DFT results

| Compound | Space group | Case | Method | Remark | Highest zone-center phonon [cm-1] |
|---|---|---|---|---|---|
| Cu8Ta | #139 | - | EAM (force field) | without LO-TO splitting | 248 |
| In3B2PAs4 | #44 | - | MACE-MPA-0 (machine-learned potential) | without LO-TO splitting | 433 |
| ordered AlTe0.5Se0.5 | #187 | - | HSE06+D3 | without LO-TO splitting | 457 |
| PtMnO2 | R-3m | - | SevenNet-0 (machine-learned potential) | without LO-TO splitting | 570 |
| Ga5N2P2Sb | #160 | - | SevenNet-0 (machine-learned potential) | without LO-TO splitting | 434 |
| alpha-Mg2V2O7 | P21/c | -3% uniaxial strain along [010], other dimensions held | PET-OMAD-S (machine-learned potential) | without LO-TO splitting | 996 |
| W3Ti3CN5 | #156 | - | PET-OMat-S (machine-learned potential) | without LO-TO splitting | 704 |
| BiTaLi2O6 | #146 | - | SevenNet-0 (machine-learned potential) | without LO-TO splitting | 728 |
| indium fluoride | #167 | (0001) in-plane biaxial strain of +0.75% | PBEsol | without LO-TO splitting | 583 |
| PdNiSi | #129 | - | MACE-MPA-0 (machine-learned potential) | without LO-TO splitting | 345 |
| AlMnLa2O6 | #148 | - | MACE-MPA-0 (machine-learned potential) | without LO-TO splitting | 566 |
| Ni4Pd3Pt | #139 | - | EAM (force field) | without LO-TO splitting | 256 |